First-principles data

RPBE//r²SCAN+rVV10 gives the reaction C8H20NSi* + H2O → SiMe2(nBu)(NMe2) + OH* at a full inhibitor layer of butyl(dimethylamino)dimethylsilane (bound by SiMe2(nBu)(NMe2) → SiC8H20N* + ½ H2; 2.0 per nm²) on bare W(110) (1.48 nm² cell) (remark: r2SCAN+rVV10 missed its lab check on layers' densities and losses; a higher saddle may lie on the way) an activation barrier from the adsorbed state of 0.79 eV and a transition-state energy relative to the separated reactants of 1.30 eV.

r²SCAN+rVV10 gives tricarbonyl(trimethylenemethane)ruthenium adsorbed on a full inhibitor layer of (3-aminopropyl)triethoxysilane (bound by APTES + H* → SiC7H18NO2* + C2H6O; 0.7 per nm²) on methylated amorphous SiO2 as a model for SiOCH, with 2.8 Si–CH3 nm⁻² and 1.4 OH nm⁻² (lateral cell area: 1.45 nm²) (remark: one patch of a glass that a learned potential made; the slab may have a lower form) a shortest oxygen–hydrogen distance, from the molecule to an inhibitor of 2.41 Å, a height of the precursor Ru atom above the topmost heavy atom of the undisturbed layer of -0.6 Å and a net Bader charge of the adsorbed molecule of -0.01 e.

transition-state theory on optB88-vdW//r²SCAN+rVV10 predicts that the reaction Hf(OiPr)4 → C12H27HfO4* + H* (by C-H scission; Hf(OiPr)4 = tetraisopropoxohafnium) at a full inhibitor layer of aniline (bound by aniline → C6H6N* + ½ H2; 5.4 per nm²) on clean (111) facet of Cu (at a gas pressure of 10 Pa, in a 1.48 nm² simulation cell) (remark: not checked against measurements; a higher saddle may lie on the way; a surface atom is drawn up, over an unknown barrier; an unconfirmed saddle; assumes that the H is carried off; the inhibitors move aside, over an unknown barrier; with estimated vibrations) has a log10 of the net turnover frequency in s⁻¹ at 150 °C, neglecting competing reactions of -17.7, a log10 of the net turnover frequency in s⁻¹ at 250 °C, neglecting competing reactions of -15.0 and a log10 of the net turnover frequency in s⁻¹ at 350 °C, neglecting competing reactions of -13.1.

transition-state theory on optB88-vdW//r²SCAN+rVV10 gives the reaction O-H* + Mo(NtBu)2(NMe2)2 → O-Mo(NtBu)2(NMe2)* + HNMe2 (Mo(NtBu)2(NMe2)2 = bis(tert-butylimido)bis(dimethylamido)molybdenum) on amorphous HfO2 with 6.7 OH/nm² (at a gas pressure of 10 Pa, in a 2.39 nm² simulation cell) (remark: not checked against measurements; one patch of a glass that a learned potential made) an Arrhenius desorption energy E_des of the gaseous product, T = 250 °C of 0.82 eV and a log10 of the first-order rate constant for desorption of the gaseous product in s⁻¹ at 250 °C of 12.1.